Calculated properties

## Mo(110) (clean surface), surface Mo atom (bonded to 10 Mo, and to F and S of the adsorbate; level with the adsorbate-free surface's top heavy atom; one of 3 alike) beside reacted SF4 (split into S (on Mo) and 4 × F (on Mo)), adsorbate coverage of 0.89 per nm²
r2SCAN ΔSCF on r2SCAN+rVV10 geometries results
remark: its lab check passed, but had no case like this; other products may be lower
core-level Mo 3d5/2 binding energy (from the Fermi level, calibrated to one measured line): 227.92 eV
core-level Mo 3d5/2 binding-energy shift (relative to the substrate's own line): 0.02 eV
initial-state part of the Mo 3d5/2 shift (relative to the substrate's own line): 0.17 eV
final-state (screening) part of the Mo 3d5/2 shift (relative to the substrate's own line): -0.15 eV